Calculated properties

Formula	Space group	Method	Volume in a learned potential, at its own relaxed structure [Å³ per atom]	Formation energy in a learned potential, at its own relaxed structures [eV per atom]	Energy above rivals in a learned potential, at its own relaxed structures [meV per atom]	experimental value
monoclinic Cu2 Mn2 O5	C2/m, No. 12	the learned potential PET-OMATPES, at its own relaxed structure and not DFT's	13.51	-1.477	57	-
trigonal Ag3 F3 K1	P-31m, No. 162	the learned potential PET-MAD, at its own relaxed structure and not DFT's	16.42	-1.509	35	-
orthorhombic F1 Gd1 O6 U2	Immm, No. 71	the learned potential PET-OMATPES, at its own relaxed structure and not DFT's	11.95	-3.639	113	-
tetragonal Be1 Ge1 Ti1	P4/nmm, No. 129	the learned potential PET-MAD, at its own relaxed structure and not DFT's	13.32	-0.408	71	-
U3Si2	P4/mbm	the learned potential PET-OMATPES, at its own relaxed structure and not DFT's	22.45	-0.239	93	formation enthalpy = -170.7 kJ/mol (tetragonal, 298 K)
CsNaVF6	P4/nmm	the learned potential PET-OMATPES, at its own relaxed structure and not DFT's	17.75	-3.150	33	-
monoclinic Ba1 Ir1 Mn1 O6	Cm, No. 8	the learned potential PET-OMATPES, at its own relaxed structure and not DFT's	13.49	-1.697	58	-
rhombohedral Hf3 P5 Pa1 Th1	R3m, No. 160	the learned potential PET-MAD, at its own relaxed structure and not DFT's	19.94	-1.489	62	-
monoclinic Ba4 Bi1 Cr1 O4	C2/c, No. 15	the learned potential PET-OMATPES, at its own relaxed structure and not DFT's	25.64	-2.254	137	-
CsCr3Te3	P63/m	the learned potential PET-OMATPES, at its own relaxed structure and not DFT's	27.54	-0.489	177	-
triclinic Mo1 O8 P2	P1, No. 1	the learned potential PET-MAD, at its own relaxed structure and not DFT's	13.90	-2.141	32	-
hexagonal Ge2 Mo3 Ni3 P1	P-62m, No. 189	the learned potential PET-OMATPES, at its own relaxed structure and not DFT's	12.94	-0.306	30	-
orthorhombic Mg2 Ni3 Tc1 Zr4	Amm2, No. 38	the learned potential PET-OMATPES, at its own relaxed structure and not DFT's	17.64	-0.285	82	-
rhombohedral Bi6 Li3 Mg5 Pr2	R3m, No. 160	the learned potential PET-OMat, at its own relaxed structure and not DFT's	28.87	-0.403	82	-
monoclinic As1 C2 U2	C2/m, No. 12	the learned potential PET-OMATPES, at its own relaxed structure and not DFT's	17.40	-0.651	-22	-
orthorhombic B1 Ta7 Te1 W1	Cmcm, No. 63	the learned potential PET-MAD, at its own relaxed structure and not DFT's	17.44	-0.240	51	-
orthorhombic B2 Na1 O6 Os1	Pmn21, No. 31	the learned potential PET-MAD, at its own relaxed structure and not DFT's	12.43	-1.964	78	-
ThMnPt4	F-43m	the learned potential PET-OMATPES, at its own relaxed structure and not DFT's	18.29	-0.919	98	-
orthorhombic Ca1 Co1 O2	Pna21, No. 33	the learned potential PET-OMATPES, at its own relaxed structure and not DFT's	13.84	-2.047	136	-